Simulation summary

1. NiCoLa₂Te₆ (space group R3̄, no. 148): MACE-MPA-0 (machine-learned potential) formation enthalpy -0.79 eV atom⁻¹
2. CoC2N2S2, sheet, +3% uniaxial strain in its plane, at right angles to a shortest lattice vector: PBE lowest optical-branch frequency at the BZ center (negative for an imaginary mode) 21.64 cm-1